First-principles data

According to r2SCAN, B_Si at the perfect screw dislocation in carborundum in F-43m, cubic (Burgers vector 1/2⟨110⟩, line along ⟨110⟩, core structure: glide set, reconstructed with a double period, one defect per 12.3 Å of line) has a distance from B to its nearest atom (at the core, charge +1) of 1.61 Å, a Löwdin charge of B (at the core, charge +1) of 0.20 e, a distance of its best site from the core's centre (charge +1) of 1.1 Å and an excess Voronoi volume of its best site in the clean core (charge +1) of 17.9 %. According to r2SCAN, boron on the gallium sublattice at the Sb-core 90° Shockley partial dislocation in gallium(III) antimonide in F-43m, cubic (Burgers vector 1/6⟨112⟩, line along ⟨110⟩, glide plane (111), core structure: glide set, with the double-period reconstruction, one defect per 17.3 Å of line) has a distance from B to its nearest atom (at the core, charge 0) of 2.33 Å, a Löwdin charge of B (at the core, charge 0) of -0.64 e, a distance of its best site from the core's centre (charge 0) of 4.8 Å and an excess Voronoi volume of its best site in the clean core (charge 0) of -3.4 %.